DFT results

We ran RPBE//r²SCAN+rVV10 on the reaction Ga(NMe2)2* + F* → Ga vacancy + GaF(NMe2)2(g) at a top Ga atom (originally bonded to 6 F) on GaF3(01-12) at its sixfold site (2.01 nm² cell) (remark: not checked against measurements; a state may be metastable) and found that its desorption energy of the etch product is 0.97 eV.

We ran r²SCAN+rVV10 on the reaction W(CO)* → W(CO)(g) at the added W atom (originally bonded to 4 W) on W(110) + adatom (surface unit cell of 1.77 nm²) (remark: not checked against measurements; a state may be metastable) and found that its desorption energy of the etch product is 8.24 eV.

When the reaction CaCl2(py)2* + 2 H* (on O) → Ca vacancy holding 2 H + CaCl2(py)2(g) (py = pyridine) at a top Ca atom (originally bonded to 5 O) on clean CaO(100) surface (surface unit cell of 1.37 nm²) is calculated with RPBE//r²SCAN+rVV10 (remark: not checked against measurements; a state may be metastable; crowded by its periodic images), the desorption energy of the etch product is 0.82 eV.

We ran r²SCAN+rVV10 on the reaction Al(THF)* + 3 F* → Al vacancy + AlF3(THF)(g) at a top Al atom (originally bonded to 3 F and 3 O) on F-terminated α-Al2O3(0001) (10.2 F/nm²) (1.37 nm² cell of a rebuilt version of the surface) (remark: not checked against measurements; the surface has many rebuilt forms, and lower ones may exist) and found that its desorption energy of the etch product is 5.31 eV.

When the reaction Sc(Me2amd)* + 2 F* → Sc vacancy + ScF2(Me2amd)(g) (Me2amd = N,N'-dimethylacetamidinate) at a top Sc atom (originally bonded to 6 F) on sixfold-coordinated site on ScF3(100) (surface unit cell of 1.62 nm²) is calculated with ωB97M-V//r²SCAN+rVV10 (remark: not checked against measurements; includes a rearrangement of the surface; the vacancy's form may be peculiar to r2SCAN+rVV10), the desorption energy of the etch product is 4.73 eV.

When the reaction Co(acnac)2* + 2 H* (on O) → Co vacancy holding 2 H + Co(acnac)2(g) (acnac = 4-iminopent-2-en-2-olate) at a top Co atom (originally bonded to 5 O) on clean CoO(100) surface (surface unit cell of 1.42 nm²) is calculated with r²SCAN+rVV10 (remark: not checked against measurements; a structure isn't fully relaxed; another spin state is close in energy), the desorption energy of the etch product is 2.50 eV.

When the reaction Hf(OiPr)2* + 2 F* → Hf vacancy + HfF2(OiPr)2(g) at a top Hf atom (originally bonded to 6 F; already out on the surface, 6.3 Å from its lattice site) on fluorinated (-111) surface of monoclinic HfO2 with 18.3 F atoms per nm² (1.31 nm² cell of a rebuilt version of the surface) is calculated with rev-vdW-DF2//r²SCAN+rVV10 (remark: not checked against measurements; includes a rearrangement of the surface; the surface has many rebuilt forms, and lower ones may exist; the surface is metastable, as it has a lower form), the desorption energy of the etch product is 2.52 eV.

When the reaction Al(CO)* + 3 F* → Al vacancy + AlF3(CO)(g) at a top Al atom (originally bonded to 5 F) on amorphous-phase AlF3 (surface unit cell of 1.39 nm²) is calculated with rev-vdW-DF2//r²SCAN+rVV10 (remark: not checked against measurements; a state may be metastable; one site of one small amorphous model), the desorption energy of the etch product is 3.17 eV.

We ran ωB97M-V//r²SCAN+rVV10 on the reaction Ni(NMe2)* + F* → Ni vacancy + NiF(NMe2)(g) at a top Ni atom (originally bonded to 5 F) on NiF2(110) facet (surface unit cell of 1.20 nm²) (remark: not checked against measurements) and found that its desorption energy of the etch product is 4.59 eV.

When the reaction Mg(CH3)2* → Mg vacancy + Mg(CH3)2(g) at a top Mg atom (originally bonded to 3 O and 3 F) on fluorinated MgO(111), with 13.1 F per nm² (surface unit cell of 1.22 nm²) is calculated with RPBE//r²SCAN+rVV10 (remark: not checked against measurements), the desorption energy of the etch product is 2.58 eV.

We ran HSE06-D3(BJ)//r²SCAN+rVV10 on the reaction HfH2* + 2 F* → Hf vacancy + HfH2F2(g) at a top Hf atom (originally bonded to 6 F) on HfF4(-111) (1.78 nm² cell) (remark: not checked against measurements) and found that its desorption energy of the etch product is 3.07 eV.

We ran RPBE//r²SCAN+rVV10 on the reaction Mg(PEt3)* + 2 F* → Mg vacancy + MgF2(PEt3)(g) at a top Mg atom (originally bonded to 5 F) on MgF2(110) facet (surface unit cell of 1.58 nm²) (remark: not checked against measurements) and found that its desorption energy of the etch product is 3.52 eV.